Calculated properties

When the W-Os-Al compound WOs2Al in No. 225 is calculated with DFT (PBE), the formation energy is -0.12 eV atom⁻¹.

We ran DFT (PBEsol) on the Pt-Pd-Zn compound Pt3PdZn4 in No. 25 (+1.5% biaxial strain parallel to (001)) and found that its electronic DOS in a window of about ±0.2 eV centered on the Fermi energy is 0.233 states/eV per atom, its energy difference ΔE with respect to the unstrained lattice is 3.235 meV/atom and its average of the two in-plane principal stresses (tension taken as positive) is 2.286 GPa.

When W2Mo2Se7Te in P3m1 is calculated with PBE+D3(BJ), the average electron effective mass is 0.53 mₑ.

When the copper gallium scandium oxide Cu2GaScO4 in No. 164 (with the lattice vectors of Cu2GaAlO4) is calculated with GW (G0W0 from PBE), the calculated VBM–CBM gap is 2.66 eV.

As measured, unstrained YNbO4 (C2/c) has a band gap of 4.1 eV. We ran HSE06@PBE on the yttrium niobium oxide YNbO4 in No. 14 (-1.5% biaxial strain parallel to (100)) and found that its calculated minimum direct energy gap is 4.194 eV.

When TlMnLaMoO6 in No. 216 is calculated with AM05, the electronic DOS in a window of about ±0.2 eV centered on the Fermi energy is 0.357 states/eV per atom, the spin polarization ratio near the Fermi energy is 3.67 % and the max. atomic spin moment m_s is 3.604 μB.

When In3As2Sb in No. 156 is calculated with PET-MAD-S 1.6 (machine-learned potential), the formation energy is -0.31 eV atom⁻¹.

When BeSe (F-43m) is measured, the smallest direct gap is 5.5 eV (zincblende, direct gap at zone centre). When zinc-blende BeSe in No. 216 is calculated with HSE06 hybrid DFT, the calculated minimum direct energy gap is 5.370 eV.